Calculated properties

crystal & symmetry & system & theory & remark & result \\
\hline
Nb4N3 & I4/mmm & F trapped at a vacancy of N, the lowest of the inequivalent N sites, F next to 6 Nb, including the vacancy's formation, F taken from F2 gas, removed N referred to the pure element & r2SCAN+rVV10 on rescaled r2SCAN geometries & not checked against measurements & solution energy without ZPE correction 0.46 eV; zero-point-corrected dissolution energy (zero-point term from r²SCAN) 0.48 eV \\
TiI adsorbed on Al-terminated γ-TiAl(110) precovered with 17.5 Al per nm² & - & A = 1.37 nm² & optB88-vdW//rev-vdW-DF2 & the same calculation in rev-vdW-DF2 missed its lab check on clean surfaces & formation energy with Ti(s), HI(g) and H2(g) as reference states -1.69 eV; ΔE_ads relative to the clean surface (positive = weaker adsorption) 0.11 eV \\
near-interface N vacancy in Si3N4/GaN(1-100) & - & in a-Si3N4, 2.5 Å from interface 2, site bonded to 3 Si, E_F at the GaN VBM, referenced to molecular N2 & r²SCAN & one site in one model; not checked against measurements & defect formation energy in charge state +2 -0.20 eV; defect formation energy in charge state +1 0.04 eV; defect formation energy in charge state 0 2.54 eV; defect formation energy in charge state -1 5.79 eV \\
elementary step Al(N(CH3)2)2Cl(ads) → Al(N(CH3)2)2(ads) + Cl(ads) on ZrAl3(110) (D0₂₃ structure, Al termination) & - & - & harmonic transition-state theory on r2SCAN+rVV10//rev-vdW-DF2 & the same calculation in rev-vdW-DF2 missed its lab check on barriers & log10(k_f/s⁻¹) at 200 °C 9.2; log10(k_f/s⁻¹) at 300 °C 9.9; log10(k_f/s⁻¹) at 400 °C 10.3; log10(k_rev/s⁻¹) at 300 °C, per site at unit coverages 10.2; log10 of the reactive sticking probability at 300 °C 0.0 \\
the reaction Al(Me-amd)Cl2* → Al(Me-amd)Cl* + Cl* on Al-terminated Ni2Al3(10-11) & - & Me-amd: N,N'-dimethylacetamidinate & RPBE//rev-vdW-DF2 & the barrier may be far too high, as the path may not begin at the reactant's lowest pose & intrinsic activation energy of the surface step, from the adsorbed reactant 0.16 eV; E_TS − E(gas-phase reactant) -0.60 eV \\
gaseous RuS2 & - & name: ruthenium disulfide & binary-encounter-Bethe (BEB) theory on G0W0 levels//ωB97X-D3(BJ) & not checked against measurements; a ground state's spin is unsure & total electron ionization cross section at 70 eV 13.8 Å²; total electron ionization cross section at 100 eV 13.1 Å²; total electron ionization cross section at 200 eV 10.1 Å²; total electron ionization cross section at 500 eV 5.79 Å²; total electron ionization cross section at 1000 eV 3.48 Å² \\
zinc-blende gallium monophosphide & - & Be on the Ga site (Be_Ga), charge -1, Td symmetry, local vibrational mode: the highest of 3, 3-fold degenerate & RPBE at r2SCAN's lattice & - & harmonic wavenumber for a supercell of 64 lattice sites with single-k-point sampling 525 1/cm \\
ordered Mg0.25Zn0.75Se & P-43m & Na interstitial (Na_i), atomically ordered alloy & r²SCAN & - & Bader charge on Na for defect charge state q = +1 0.82 e \\
cleavage of RuCl2* into RuCl* and Cl* on CsCl-structured RuSi(110) with Ru/Si termination and 14.4 preadsorbed Si per nm² & - & A = 0.97 nm² & r2SCAN+rVV10//rev-vdW-DF2 & the same calculation in rev-vdW-DF2 missed its lab check on clean surfaces' barriers; the surface itself rearranges; an adsorbed state may be short-lived; the saddle has no imaginary mode on a rigid slab; a lower path, on which other bonds change too, may exist & intrinsic activation energy of the surface step, from the adsorbed reactant 0.59 eV \\
MoBr4 adsorbate on Si-terminated Mo3Si(110) bearing 5.9 I atoms nm⁻² & - & A = 1.35 nm² & r2SCAN+rVV10//rev-vdW-DF2 & the same calculation in rev-vdW-DF2 missed its lab check on clean surfaces; an adsorbed state may be short-lived & E_ads (negative if bound) -0.48 eV \\
α-cristobalite SiO2(101) with 4.9 single silanols per nm² & - & adsorbed product of the step O-SiH3* + H2O2 → O-SiH2(OOH)* + H2 (earlier: SiH3(NiPr2) binds at O-H and loses NiPr2 as HNiPr2), coverage 0.61 per nm² & r2SCAN on r2SCAN+rVV10 geometries & the product may have lower forms & adsorbate-induced vacuum level shift relative to the adsorbate-free surface 0.12 eV \\
monoclinic zirconium(IV) oxide & P2_1/c & defect pair of Ge on the Zr site and N on the O site (Ge_Zr–N_O), charge 0, spin 1/2, on the O site with 3 Zr at a mean 2.09 Å, about C1 symmetry, nucleus: Ge with 5 O at 1.86 to 2.07 Å and 1 N at 1.93 Å, part of the defect, 1.93 Å from the atom with the most spin & HSE & this charge is never the stable one; the isotropic part lacks core polarization & isotropic hyperfine coupling A_iso of the ⁷³Ge nucleus 24.2 MHz; ⁷³Ge dipolar hyperfine constant T (A∥ = a_iso + 2T) 0.49 MHz \\
non-crystalline In–Ga–Zn oxide with [In]:[Ga]:[Zn] = 2:1:1 & - & In atom (bonded to 6 O; 3.69 Å from the defect) at an O vacancy (charge 0; the missing O was bonded to 1 In, 2 Ga and 1 Zn; nearest metals Ga at 1.6 Å, Ga at 1.6 Å, In at 2.2 Å, Zn at 2.4 Å and In at 3.7 Å) & r²SCAN & not checked against measurements; a learned potential made the glass; with the core hole its sign may differ & In 1s binding energy shift without final-state effects, relative to the In average in the defect-free film 0.25 eV; initial-state chemical shift of the In 1s XPS binding energy from the same atom's defect-free value 0.07 eV \\
initially bare 4H-SiC(11-20), after adsorbing 14.9 Cl per nm² & - & removal of one surface atom as SiCl3(g), 1.07 nm² cell & r2SCAN+rVV10 & not checked against measurements; a rebuilt layer, which a real surface needn't reach; an upper bound & removal energy at the easiest site found, with any ligands taken from the surface 5.01 eV \\
LaAlO3 with an amorphous structure & - & reaction Al-O + H2S → Al-SH + H-O of one molecule with one Al-O bond, at one 1.8 Å bond picked for a low transition state and for a low product, with the attacked Al bonded to 4 O, and the leaving O to 1 Al and 2 La at angles of 105° and 107° to the bond & PBE0-D3(BJ) on r2SCAN+rVV10 geometries & a learned potential made the glass; the molecule falls apart with no barrier; the attacked bond doesn't fully break & calculated E_g(Γ) of the product cell 5.77 eV \\
bare RuAl(110) surface & - & recoil ejection of Ru from the surface, kick along the outward normal to the Ru atom, which has 4 Ru-Ru and 6 Ru-Al bonds to the surface and is outermost, 1.00 nm² cell at 0 K, one trajectory after a recoil of 7.863 eV & r2SCAN molecular dynamics & - & kinetic energy of Ru along the surface normal at t = 153.13 fs 0.63 eV; kinetic energy of Ru along the surface normal at t = 203.77 fs 0.38 eV \\
gaseous SbMe2(SMe) & - & name: (methanethiolato)dimethylantimony & binary-encounter-Bethe (BEB) theory on G0W0 levels//ωB97X-D3(BJ) & this method missed its lab check & peak total electron-impact ionisation cross-section 19.2 Å² \\
non-crystalline In–Ga–Zn oxide with [In]:[Ga]:[Zn] = 5:1:6 & - & Zn atom (bonded to 4 O; 3.50 Å from the defect) at an O vacancy (charge +2; the missing O was bonded to 1 In and 2 Zn; nearest metals In at 2.2 Å, Zn at 2.7 Å, Zn at 2.8 Å, Zn at 2.8 Å and Zn at 3.0 Å) & HSE06 on r2SCAN geometries & such values missed their lab check; a learned potential made the glass; includes a lasting rearrangement of the glass & ⁶⁷Zn quadrupolar coupling constant C_Q 34.0 MHz \\
Si vacancy near the interface of nitrided SiO2 on Si0.75Ge0.25(110) strained to Si & - & 8.5 angstroms inside the Si0.75Ge0.25 from interface 1, at a site with 3 Ge and 1 Si bonds & HSE & one site in one model; this method missed its lab check & Fermi contact coupling of 29Si at the atom carrying the most spin, charge state -1 -438.5 MHz \\
fluorinated m-HfO2(-111) at a coverage of 18.3 F atoms nm⁻² & - & In atom (bonded to 2 C, and to F of the surface) of intact adsorbed InMe3, adsorbed at a surface density of 0.76 × 10¹⁴ per cm² & r2SCAN ΔSCF on r2SCAN+rVV10 geometries & not checked against measurements; the surface is metastable, as it has a lower form; partly dissociated, with a bond stretched by over 18%; at best metastable, as a reacted form is lower; a bond of the surface opens & In 3d5/2 BE shift (ref. In with 3 C neighbors in InMe3 gas) 1.70 eV; ΔBE_initial(In 3d5/2) vs. In bonded to 3 C in gaseous InMe3 2.70 eV; final-state (screening) contribution to the In 3d5/2 core-level shift relative to In bonded to 3 C in gaseous InMe3 -1.00 eV \\
diamond-cubic germanium & - & defect pair of a substitutional B dopant and a substitutional S dopant (B_Ge–S_Ge), at the measured lattice, charge +1, C3v symmetry, local vibrational mode: the 2nd highest of 2 & r²SCAN & - & mode frequency (harmonic) 328 1/cm; harmonic wavenumber for a supercell of 64 lattice sites with single-k-point sampling 332 1/cm; harmonic local-mode frequency with boron-10 substituted for the defect's boron-11 atom 341 1/cm; harmonic vibrational wavenumber after ³²S → ³⁴S isotopic substitution at the S atom of the defect 328 1/cm \\
oxidative addition Pt(CH3)2(CO)2(g) + CH4(g) → PtH(CH3)3(CO)2(g) & - & - & transition-state theory with Eckart tunneling on CCSD(T)//ωB97X-D3(BJ) & the same calculation in ωB97M-V missed its lab check on rates; may be far slower at low pressure; its basis overbinds saddles with such heavy atoms, so the barrier is probably too low & log₁₀[k_∞(100 °C)/(cm³ molec⁻¹ s⁻¹)] -44.6; log₁₀[k_∞(200 °C)/(cm³ molec⁻¹ s⁻¹)] -37.9; log₁₀[k_∞(300 °C)/(cm³ molec⁻¹ s⁻¹)] -33.5; log₁₀[k_∞(400 °C)/(cm³ molec⁻¹ s⁻¹)] -30.4 \\
Si2H6(a) → SiH3SiH2(a) + H(a) on Ir(211) precovered with 1.6 hexafluoroacetylacetonato ligands/nm² & - & 1.82 nm² cell, hfac: hexafluoroacetylacetonate & r2SCAN+rVV10//rev-vdW-DF2 & the same calculation in rev-vdW-DF2 missed its lab check on clean surfaces' barriers; it may split as it lands & intrinsic activation energy of the surface step, from the adsorbed reactant 0.04 eV \\
wurtzite AlN & P63mc & Sc on Al's site next to a vacancy of Al, charge -1, spin 1, about Cs symmetry, nucleus: Al with 4 N at 1.87 to 1.89 Å, 1.87 Å from the atom with the most spin, mean of 2 alike & PBEsol on HSE06 geometries & the isotropic part lacks core polarization & isotropic component of the aluminum-27 hyperfine interaction -11.9 MHz; axial part b of the aluminum-27 hyperfine interaction (A∥ = A_iso + 2b) 0.42 MHz \\
ordered Mg0.5Zn0.5Se & P-4m2 & La on the Zn site (La_Zn), atomically ordered alloy & r2SCAN+rVV10 & this charge state isn't settled & r_min(La–Se), charge state q = 0 2.95 Å; off-center distance of the La dopant, charge state 0 0.03 Å \\
carbon (C) & Fd-3m & defect pair of a substitutional Ge dopant and a substitutional Mg dopant (Ge_C–Mg_C), charge -1, spin 1/2, about Cs symmetry, nucleus: C with 4 C at 1.49 to 1.58 Å, 2.24 Å from the atom with the most spin, mean of 2 alike & r2SCAN on HSE06 geometries & in a test radical the isotropic part was over 25% off the all-electron value & isotropic HFCC for ¹³C 37.5 MHz; ¹³C anisotropic hyperfine parameter b (A∥ = a + 2b) 1.53 MHz \\
(CH3)2NNH2(ads) on Rh(111) at a preadsorbed hfac coverage of 1.3 nm⁻² & - & 1.57 nm² cell, hfac: hexafluoroacetylacetonate & RPBE//rev-vdW-DF2 & the same calculation in rev-vdW-DF2 missed its lab check on clean surfaces; the clean surface's cell may differ in width & ΔE_ads relative to the clean surface (positive = weaker adsorption) -0.47 eV \\
gaseous Co(tBu-dad) & - & name: (1,4-di-tert-butyl-1,4-diazabutadiene)cobalt & binary-encounter-Bethe (BEB) theory on G0W0 levels//ωB97X-D3(BJ) & not checked against measurements; a ground state's spin is unsure & total electron ionization cross section at 8 eV 0.771 Å²; total electron ionization cross section at 10 eV 1.81 Å²; total electron ionization cross section at 12 eV 3.22 Å²; total electron ionization cross section at 15 eV 7.14 Å²; total electron ionization cross section at 20 eV 15.4 Å²; total electron ionization cross section at 30 eV 27.2 Å² \\
amorphous In-Ga oxide (In:Ga = 3:1) & - & O atom (bonded to 3 In at 2.05 to 2.10 Å), defect-free, quenched sample 7 & HSE06 on r2SCAN geometries & such values missed their lab check; a learned potential made the glass & ¹⁷O quadrupolar coupling constant C_Q 4.74 MHz \\
beta-gallium sesquioxide & - & defect pair of Cl on the O site and Zn on the Ga site (Cl_O–Zn_Ga), charge +1, spin 1/2, on the Ga site with 4 O at a mean 1.84 Å and the O site with 3 Ga at a mean 1.91 Å, about C1 symmetry, nucleus: Zn with 3 O at 1.84 to 1.93 Å and 1 Cl at 2.31 Å, part of the defect, 1.93 Å from the atom with the most spin & PBEsol on HSE06 geometries & - & ⁶⁷Zn electric quadrupole coupling e²qQ/h 39.2 MHz; net spin within the atom's Voronoi cell 0.007 electrons \\
oxygen vacancy (V_O) close to the interface of ZnO(11-20) with amorphous Al2O3 & - & interface 2, depth 0.8 Å into a-Al2O3, CN(Al) = 2, CN(Zn) = 1 & HISS & one site in one model; a metastable level in HSE06; not converged with the cell's size; the same calculation in HSE06 missed its lab check & thermodynamic charge-state transition energy (+1/0) from the valence band top of ZnO 2.94 eV \\
non-crystalline In–Ga–Zn oxide with [In]:[Ga]:[Zn] = 2:3:1 & - & O atom (bonded to 1 In and 2 Ga; 3.29 Å from the defect) at an O vacancy holding one H (charge +1; as H on metal; the missing O was bonded to 2 In and 2 Ga; nearest metals Ga at 1.9 Å, Ga at 2.4 Å, In at 2.4 Å, In at 2.8 Å and In at 3.4 Å) & r²SCAN & such values missed their lab check; a learned potential made the glass & ¹⁷O quadrupolar coupling constant C_Q 5.49 MHz; η (EFG) 0.52 \\